Simulation summary

[PBEsol+U] TiTa₂Sr₃O₉ (P3̄m1), neutral V_Ta center, 30-atom simulation cell: electronic density of states near the Fermi level (within about 0.4 eV) = 0.421 states/eV per atom
[DFT (PBEsol)] Ti₆HfSiC₄ (P6̄m2), neutral V_Ti center (site 3 of 3), 48-atom simulation cell: electronic density of states near the Fermi level (within about 0.4 eV) = 0.454 states/eV per atom
[HSE06 hybrid DFT] Al₃Cu₈Ru (P3m1), neutral V_Cu center (site 6 of 8), 36-atom simulation cell: electronic density of states near the Fermi level (within about 0.4 eV) = 0.296 states/eV per atom
[HSE06 hybrid DFT] GaCr₄Nb (F4̄3m): electronic density of states near the Fermi level (within about 0.4 eV) = 0.350 states/eV per atom
[DFT (PBEsol)] In₂CaGe₂ (P3̄m1), La_Ca center, substituted fraction x = 1/6: electronic density of states near the Fermi level (within about 0.4 eV) = 0.228 states/eV per atom
[AM05] Hf₅Te₄ (I4/m), La_Hf center (13-fold site), 6.67% La-doped: electronic density of states near the Fermi level (within about 0.4 eV) = 0.641 states/eV per atom
[r2SCAN+rVV10] K4PtP2 (R-3m), Ba substituting for K (6-fold site), 1 in 16 (remark: doubtful: a missing or small moment may come from starting with too little spin, or none): electronic density of states near the Fermi level (within about 0.4 eV) = 0.648 states/eV per atom
[DFT-LDA] AgIn₇ (P6̄m2): electronic density of states near the Fermi level (within about 0.4 eV) = 0.431 states/eV per atom
[GAM] InAu₅Ge (P4/mmm), neutral Bᵢ center, 28-atom simulation cell: electronic density of states near the Fermi level (within about 0.4 eV) = 0.313 states/eV per atom
[HSE06 hybrid DFT] Cu₂AgPd₃ (P4/mmm), neutral V_Cu center, 24-atom simulation cell (remark: doubtful): electronic density of states near the Fermi level (within about 0.4 eV) = 0.521 states/eV per atom
[DFT (PBEsol)] BaZnBiSb (C2/m), neutral Sb-on-Bi antisite, 32-atom cell: electronic density of states near the Fermi level (within about 0.4 eV) = 0.246 states/eV per atom
[DFT (PBEsol)] Au₂CuAg₅ (Pmm2): electronic density of states near the Fermi level (within about 0.4 eV) = 0.279 states/eV per atom, enthalpy of mixing ΔH_mix from the Pmm2 end members Ag₅Cu₃ and Ag₅Au₃ = -1.496 meV per atom
[WC] TaNbMoMn (F-43m): electronic density of states near the Fermi level (within about 0.4 eV) = 0.692 states/eV per atom
[r2SCAN-L] AlTa₄Si (P4/mcc): electronic density of states near the Fermi level (within about 0.4 eV) = 0.582 states/eV per atom
[HISS] Sn₄Pt₂Fe (P1̄): electronic density of states near the Fermi level (within about 0.4 eV) = 0.242 states/eV per atom, largest on-site spin moment = 3.228 Bohr magnetons
[r2SCAN+SOC] Al₅Ti₂Zr (C2/m): electronic density of states near the Fermi level (within about 0.4 eV) = 0.483 states/eV per atom